Calculated properties

compound & symmetry & case & functional & volume [Å³ per atom] \\
\hline
La$_{4}$Hf$_{2}$O & I4/mmm & - & DFT-PBEsol & 27.9 \\
Sn4S5Te3 & P3m1 & +2% uniaxial strain along [1-100] & r²SCAN+D3(BJ) & 26.5 \\